DFT results

| formula | symmetry | case | method | remark | result |
|---|---|---|---|---|---|
| VCrB2 | Amm2 | +1.5% biaxial strain in the (001) plane | PBEsol | - | density of states within about 0.2 eV of the Fermi energy 0.579 states/eV per atom; avg. Fermi velocity vF 3.413 10⁵ m/s; E(ε) − E(0) 7.743 meV per atom; average in-plane stress (tensile positive) 9.551 GPa |
| Ge6SSeTe4 | Cm | - | PBEsol | - | density of states within about 0.4 eV of the Fermi energy 0.170 states/eV per atom |
| BaTi2InO6 | Cm | - | AM05 | - | net spin moment 0.10 μ_B/atom |
| KNCO | R3m | - | HSE06 | - | lowest Γ-point phonon frequency excluding acoustic modes (imaginary reported as negative) 110.3 1/cm |
| TiPdSi₂ | P4/mmm | -1% (001) biaxial strain | WC | - | density of states within about 0.2 eV of the Fermi energy 0.472 states/eV per atom; avg. Fermi velocity vF 4.424 10⁵ m/s |
| Mo₂TiSe₆ | C2/m | - | rev-vdW-DF2 | - | density of states within about 0.2 eV of the Fermi energy 0.297 states/eV per atom |
| NbWPd₈ | P4/m | - | r2SCAN | - | unit cell dimension a 6.268 angstrom; unit-cell parameter c 3.838 angstrom; mass per unit volume 12.42 g/cm^3; average nearest-neighbor distance ⟨dNN⟩ 2.735 angstrom |
| K₂PbMo₂O₈ | R3̄m | - | AM05 | - | hole conductivity effective mass (directional harmonic mean) 1.074 m₀ |
| MnNiSn | P63/mmc | on the lattice of MnNiGe | HSE06 | - | computed energy band gap 0.00 eV |
| YRu₃B₂ | P6/mmm | - | AM05 | - | density of states within about 0.2 eV of the Fermi energy 0.618 states/eV per atom |
| KLiCdS₂ | C2/m | - | PBEsol | - | electron effective mass m* 0.27 m₀ |
| CePt₂Zn₃ | P6/mmm | -2% (0001) biaxial strain | MACE-MPA-0 (machine-learned potential) | - | E(ε) − E(0) 7.496 meV per atom; average in-plane stress (tensile positive) -3.519 GPa |
| Ba₃PtO₄ | R3̄c | - | PET-OMat-S (machine-learned potential) | without LO-TO splitting | highest-frequency Γ mode without LO–TO splitting 556 1/cm |
| Fe4CoGa5 | P4/mmm | +2% biaxial strain in the (001) plane | SevenNet-l3i5 (machine-learned potential) | - | cell volume per atom 12.4 Å³/atom |
| Sn₇S₅Se₂ | C2/m | - | MACE-MPA-0 (machine-learned potential) | - | cell volume per atom 25.9 Å³/atom |
| Pb₂CaNP | P4/mmm | - | HSE06 | doubtful: it includes the strain energy of another functional's geometry | E_form 0.11 eV/atom |